## SrY2PtO6 in P21/c
DFT (r2SCAN) results
electron DOS effective mass: 3.3 mₑ
NC (300 K): 1.5e+20 cm⁻³
energy difference between the first and second conduction bands: 0.00 eV
hole eff. mass: 2.9 mₑ
hole DOS effective mass: 3.0 mₑ
effective density of states in the valence band at 300 K: 1.3e+20 cm⁻³

## TlSr2PuBr8 in P2/m
r2SCAN+rVV10 results
electron DOS effective mass: 11 mₑ
NC (300 K): 9.7e+20 cm⁻³
splitting between the lowest CB and the next like-spin CB: 0.00 eV
energy separation to the opposite-spin conduction band minimum: 1.67 eV
hole DOS effective mass: 14 mₑ
effective density of states in the valence band at 300 K: 1.3e+21 cm⁻³

## In2Sn3S7 in P21/m
DFT (r2SCAN) results
electron DOS effective mass: 1.5 mₑ
NC (300 K): 4.4e+19 cm⁻³
energy difference between the first and second conduction bands: 0.00 eV
hole eff. mass: 0.94 mₑ
hole DOS effective mass: 1.4 mₑ
effective density of states in the valence band at 300 K: 4.1e+19 cm⁻³

## TlGeAsO6 in P312
DFT (r2SCAN) results
electron DOS effective mass: 0.19 mₑ
NC (300 K): 2e+18 cm⁻³
hole eff. mass: 5.5 mₑ
hole DOS effective mass: 25 mₑ
effective density of states in the valence band at 300 K: 3.1e+21 cm⁻³
E(VB) − E(VB−1): 0.01 eV

## KNa5Bi2 in P3m1
r2SCAN+rVV10 results
electron DOS effective mass: 0.057 mₑ
NC (300 K): 3.4e+17 cm⁻³
energy difference between the first and second conduction bands: 1.73 eV
hole eff. mass: 1.5 mₑ
hole DOS effective mass: 3.9 mₑ
effective density of states in the valence band at 300 K: 1.9e+20 cm⁻³

## C10H12ClNO2 in P-1
r2SCAN+rVV10 results
electron DOS effective mass: 5.4 mₑ
NC (300 K): 3.1e+20 cm⁻³
energy difference between the first and second conduction bands: 0.05 eV
hole eff. mass: 5.7 mₑ
hole DOS effective mass: 5.8 mₑ
effective density of states in the valence band at 300 K: 3.5e+20 cm⁻³

## Fr2KCuF6 in Fm-3m
DFT (r2SCAN) results
electron DOS effective mass: 30 mₑ
NC (300 K): 4.1e+21 cm⁻³
splitting between the lowest CB and the next like-spin CB: 0.00 eV
hole DOS effective mass: 38 mₑ
effective density of states in the valence band at 300 K: 5.9e+21 cm⁻³
valence-band separation Ev1 − Ev2 within the VBM spin channel: 0.00 eV

## Sr10Fe5WMo4O30 in P-1
r2SCAN+U results
electron DOS effective mass: 3.6 mₑ
NC (300 K): 1.7e+20 cm⁻³
splitting between the lowest CB and the next like-spin CB: 0.05 eV
hole eff. mass: 4.4 mₑ
hole DOS effective mass: 4.4 mₑ
effective density of states in the valence band at 300 K: 2.4e+20 cm⁻³

## NaAgGa2S4 in I-4
DFT (r2SCAN) results
electron DOS effective mass: 0.23 mₑ
NC (300 K): 2.8e+18 cm⁻³
energy difference between the first and second conduction bands: 1.25 eV
hole eff. mass: 2.7 mₑ
hole DOS effective mass: 8.9 mₑ
effective density of states in the valence band at 300 K: 6.6e+20 cm⁻³

## EuCm(PO4)2 in I-4m2
DFT (r2SCAN) results
electron DOS effective mass: 19 mₑ
NC (300 K): 2e+21 cm⁻³
splitting between the lowest CB and the next like-spin CB: 4.13 eV
energy separation to the opposite-spin conduction band minimum: 0.22 eV
hole eff. mass: 15 mₑ
hole DOS effective mass: 13 mₑ

## SrYb4Si5O17 in P21/m
DFT (r2SCAN) results
electron DOS effective mass: 26 mₑ
NC (300 K): 3.3e+21 cm⁻³
splitting between the lowest CB and the next like-spin CB: 0.00 eV
hole eff. mass: 20 mₑ
hole DOS effective mass: 12 mₑ
effective density of states in the valence band at 300 K: 1e+21 cm⁻³

## Ag2SO4 in Fd-3m
DFT (r2SCAN) results
electron DOS effective mass: 0.46 mₑ
NC (300 K): 7.9e+18 cm⁻³
energy difference between the first and second conduction bands: 1.86 eV
hole eff. mass: 2.1 mₑ
hole DOS effective mass: 4.2 mₑ
effective density of states in the valence band at 300 K: 2.1e+20 cm⁻³

## Ge3O4 in P42/mbc
DFT (r2SCAN) results
electron DOS effective mass: 0.38 mₑ
NC (300 K): 5.9e+18 cm⁻³
energy difference between the first and second conduction bands: 0.15 eV
hole eff. mass: 2.1 mₑ
hole DOS effective mass: 5.4 mₑ
effective density of states in the valence band at 300 K: 3.1e+20 cm⁻³

## BaBe2VF8 in R-3
r2SCAN+U results
electron DOS effective mass: 0.35 mₑ
NC (300 K): 5.2e+18 cm⁻³
splitting between the lowest CB and the next like-spin CB: 0.28 eV
energy separation to the opposite-spin conduction band minimum: 0.30 eV
hole DOS effective mass: 19 mₑ
effective density of states in the valence band at 300 K: 2.1e+21 cm⁻³

## C26H24N2O10S2Zn in P-1
r2SCAN+rVV10 results
electron DOS effective mass: 11 mₑ
NC (300 K): 9.5e+20 cm⁻³
energy difference between the first and second conduction bands: 0.09 eV
hole eff. mass: 6.9 mₑ
hole DOS effective mass: 5.4 mₑ
effective density of states in the valence band at 300 K: 3.2e+20 cm⁻³

## SrAg2Te2 in Pnma
r2SCAN+rVV10 results
electron DOS effective mass: 0.33 mₑ
NC (300 K): 4.7e+18 cm⁻³
energy difference between the first and second conduction bands: 0.27 eV
hole eff. mass: 0.55 mₑ
hole DOS effective mass: 1.4 mₑ
effective density of states in the valence band at 300 K: 4.2e+19 cm⁻³

## C24H34CoN2O10 in P-1
r2SCAN+rVV10 results
electron DOS effective mass: 8.4 mₑ
NC (300 K): 6.1e+20 cm⁻³
splitting between the lowest CB and the next like-spin CB: 0.71 eV
energy separation to the opposite-spin conduction band minimum: 0.74 eV
hole DOS effective mass: 17 mₑ
effective density of states in the valence band at 300 K: 1.8e+21 cm⁻³

## fergusonite samarium niobate
DFT (r2SCAN) results
electron DOS effective mass: 2.5 mₑ
NC (300 K): 9.7e+19 cm⁻³
energy difference between the first and second conduction bands: 0.03 eV
hole eff. mass: 2.1 mₑ
hole DOS effective mass: 2.7 mₑ
effective density of states in the valence band at 300 K: 1.1e+20 cm⁻³

## C8H5ClN2O2 in P21/c
r2SCAN+rVV10 results
electron DOS effective mass: 13 mₑ
NC (300 K): 1.2e+21 cm⁻³
energy difference between the first and second conduction bands: 0.00 eV
hole eff. mass: 23 mₑ
hole DOS effective mass: 19 mₑ
effective density of states in the valence band at 300 K: 2.1e+21 cm⁻³

## Cs2RbUBr8 in P2/m
r2SCAN+rVV10 results
electron DOS effective mass: 9.0 mₑ
NC (300 K): 6.8e+20 cm⁻³
splitting between the lowest CB and the next like-spin CB: 0.00 eV
energy separation to the opposite-spin conduction band minimum: 0.40 eV
hole eff. mass: 5.1 mₑ
hole DOS effective mass: 4.8 mₑ

## GdTmCu2O4 in P-3m1
DFT (r2SCAN) results
electron DOS effective mass: 1.9 mₑ
NC (300 K): 6.5e+19 cm⁻³
splitting between the lowest CB and the next like-spin CB: 0.05 eV
hole eff. mass: 3.7 mₑ
hole DOS effective mass: 14 mₑ
effective density of states in the valence band at 300 K: 1.3e+21 cm⁻³

## HfGeVO6 in P42nm
r2SCAN+U results
electron DOS effective mass: 14 mₑ
NC (300 K): 1.3e+21 cm⁻³
splitting between the lowest CB and the next like-spin CB: 0.10 eV
hole eff. mass: 7.3 mₑ
hole DOS effective mass: 12 mₑ
effective density of states in the valence band at 300 K: 1e+21 cm⁻³

## Mg8V5O16 in P1
r2SCAN+U results
electron DOS effective mass: 24 mₑ
NC (300 K): 2.9e+21 cm⁻³
splitting between the lowest CB and the next like-spin CB: 0.17 eV
hole DOS effective mass: 21 mₑ
effective density of states in the valence band at 300 K: 2.4e+21 cm⁻³
valence-band separation Ev1 − Ev2 within the VBM spin channel: 0.01 eV

## Ac3CuGa2O9 in P-3m1
DFT (r2SCAN) results
electron DOS effective mass: 0.87 mₑ
NC (300 K): 2e+19 cm⁻³
splitting between the lowest CB and the next like-spin CB: 0.36 eV
hole eff. mass: 1.6 mₑ
hole DOS effective mass: 3.5 mₑ
effective density of states in the valence band at 300 K: 1.6e+20 cm⁻³

## C9H5N3S in P-1
r2SCAN+rVV10 results
electron DOS effective mass: 5.1 mₑ
NC (300 K): 2.9e+20 cm⁻³
energy difference between the first and second conduction bands: 0.16 eV
hole eff. mass: 5.7 mₑ
hole DOS effective mass: 9.6 mₑ
effective density of states in the valence band at 300 K: 7.5e+20 cm⁻³

## RbK3Ag2Bi2 in Pm
r2SCAN+rVV10 results
electron DOS effective mass: 0.23 mₑ
NC (300 K): 2.7e+18 cm⁻³
energy difference between the first and second conduction bands: 0.17 eV
hole eff. mass: 2.3 mₑ
hole DOS effective mass: 2.8 mₑ
effective density of states in the valence band at 300 K: 1.2e+20 cm⁻³

## C6H6CuIN2O in P21/c
r2SCAN+rVV10 results
electron DOS effective mass: 15 mₑ
NC (300 K): 1.5e+21 cm⁻³
energy difference between the first and second conduction bands: 0.00 eV
hole eff. mass: 1.4 mₑ
hole DOS effective mass: 4.8 mₑ
effective density of states in the valence band at 300 K: 2.7e+20 cm⁻³

## Y3TaO7 in P-1
DFT (r2SCAN) results
electron DOS effective mass: 3.4 mₑ
NC (300 K): 1.6e+20 cm⁻³
energy difference between the first and second conduction bands: 0.14 eV
hole eff. mass: 3.7 mₑ
hole DOS effective mass: 5.7 mₑ
effective density of states in the valence band at 300 K: 3.4e+20 cm⁻³

## C3H9N3O3 in P-1
r2SCAN+rVV10 results
electron DOS effective mass: 7.0 mₑ
NC (300 K): 4.6e+20 cm⁻³
energy difference between the first and second conduction bands: 0.01 eV
hole eff. mass: 17 mₑ
hole DOS effective mass: 19 mₑ
effective density of states in the valence band at 300 K: 2e+21 cm⁻³

## Cs2TaI2Cl4 in I4/mmm
r2SCAN+rVV10 results
electron DOS effective mass: 1.3 mₑ
NC (300 K): 3.7e+19 cm⁻³
splitting between the lowest CB and the next like-spin CB: 0.16 eV
energy separation to the opposite-spin conduction band minimum: 0.39 eV
hole eff. mass: 1.4 mₑ
hole DOS effective mass: 0.85 mₑ

## NaCuZrSe3 in Pnma
DFT (r2SCAN) results
electron DOS effective mass: 2.6 mₑ
NC (300 K): 1.1e+20 cm⁻³
energy difference between the first and second conduction bands: 0.00 eV
hole eff. mass: 0.89 mₑ
hole DOS effective mass: 2.2 mₑ
effective density of states in the valence band at 300 K: 8.1e+19 cm⁻³

## C11H16N6O6 in P-1
r2SCAN+rVV10 results
electron DOS effective mass: 9.9 mₑ
NC (300 K): 7.8e+20 cm⁻³
energy difference between the first and second conduction bands: 0.00 eV
hole eff. mass: 13 mₑ
hole DOS effective mass: 8.9 mₑ
effective density of states in the valence band at 300 K: 6.7e+20 cm⁻³